DFT results

formula	space group	case	functional	result
GaCo₂Ge	Fm3̄m	uniaxial strain ε = +0.75% along [111]	PBEsol+SOC	DOS within ~0.2 eV of EF 0.412 states/eV per atom; largest on-site spin moment 0.615 μ_B; maximum magnitude of the site-projected orbital moment 0.026 μ_B
Al₂Rh₃Ni₃	Pmmm	fixed Pt₃Rh₃Al₂ cell	DFT-LDA	DOS within ~0.2 eV of EF 1.300 states/eV per atom; largest on-site spin moment 0.000 μ_B
Ga₂Mo₂C	P6₃/mmc	uniaxial strain ε = +1.6% along [0001]	optPBE-vdW	DOS within ~0.2 eV of EF 0.429 states/eV per atom; strain energy 3.164 meV atom⁻¹; applied uniaxial stress (σ > 0 for tension) 3.938 GPa
Sn₄CuPt₃Ba₂	P4̄m2	uniaxial strain ε = +3% along [001]	r²SCAN+SOC	DOS within ~0.2 eV of EF 0.486 states/eV per atom
SnAl₂Sr₃Ge	Imm2	-	GGA-PBEsol	DOS within ~0.2 eV of EF 0.303 states/eV per atom
rhombohedral CuLaO₃	-	+0.5% isotropic strain within the (0001) plane	GGA-PBEsol	DOS within ~0.2 eV of EF 0.266 states/eV per atom; strain energy 0.347 meV atom⁻¹; half-trace of the in-plane stress tensor (compression negative) 1.321 GPa
W	Im-3m	-	MS-B86bl	DOS within ~0.2 eV of EF 0.457 states/eV per atom; ⟨vF⟩ 8.371 10⁵ m/s
Sc2AuTl	P4/mmm	-	GGA-PBEsol	DOS within ~0.2 eV of EF 0.858 states/eV per atom; ⟨vF⟩ 3.308 10⁵ m/s; modulus of rigidity (Hill average) 31.18 GPa; Hill-averaged Young's modulus 83.75 GPa; elastic tensor component C11 116.1 GPa; elastic tensor component C12 72.36 GPa
TaZrS₂Te₂	P3m1	[11̄00] axis strained by -3.6%, remaining dimensions unchanged	WC	DOS within ~0.2 eV of EF 0.576 states/eV per atom
Zn₂NiSc₃	P4/mmm	-	WC	DOS within ~0.2 eV of EF 0.756 states/eV per atom
Co3Ru	P-6m2	-	r²SCAN+rVV10	DOS within ~0.2 eV of EF 0.976 states/eV per atom; ⟨vF⟩ 3.182 10⁵ m/s; spin polarisation near the Fermi level -28.00 %; largest on-site spin moment 1.880 μ_B
Al₅RuCuCo₂Pt	Cm	uniaxial strain ε = -3% along [010]	EV93	DOS within ~0.2 eV of EF 0.563 states/eV per atom